First-principles data

orthorhombic C1 Gd3 O2 (Immm) | r2SCAN meta-GGA | net magnetization 0.0 μB/atom
double perovskite Sr2CrSbO6 (C2/m) | r²SCAN+U | oxygen 2p occupation number per atom 5.2 | oxygen 2p band centre (filled states only, valence band top at zero) -2.85 eV
orthorhombic Ta3 Zr1 (Cmmm) | r2SCAN meta-GGA | average net Bader charge per Zr atom 0.52 e | average net Bader charge per Ta atom -0.17 e
orthorhombic Bi1 O3 Sc1 (Pnma) | r2SCAN meta-GGA | oxygen 2p occupation number per atom 5.0 | oxygen 2p band centre (filled states only, valence band top at zero) -2.08 eV